DFT results

compound & system & method & height of O above the clean surface's top atoms [Å] & distance from O to the nearest Ru [Å] & Bader charge of O [e] \\
\hline
atomic O on the stepped Ru(10-15) surface & oxygen coverage of 1.0 nm⁻², most stable position & rev-vdW-DF2 & 1.29 & 1.89 & -0.80 \\